DFT results

Within GFN1-xTB (tight binding), rock-salt PbTe (Fm-3m) (+1% uniaxial strain along [001]) is found to have an energy relative to the unstrained cell of 2.936 meV/atom and a uniaxial stress, positive in tension of 3.037 GPa.